{"compound": "AuAg2Sn", "space_group": "Fm-3m", "method": "DFT (PBEsol)", "density [g/cm³]": 11.94, "mean nearest-neighbour distance [angstrom]": 2.885, "cell length a [angstrom]": 6.662, "avg. NN distance at the Au site (8 neighbors) [angstrom]": 2.885}
{"compound": "LuMg3", "space_group": "Pm-3m", "method": "DFT (PBE)", "density [g/cm³]": 4.191, "mean nearest-neighbour distance [angstrom]": 3.263, "cell length a [angstrom]": 4.614, "avg. NN distance at the Mg site (12 neighbors) [angstrom]": 3.263}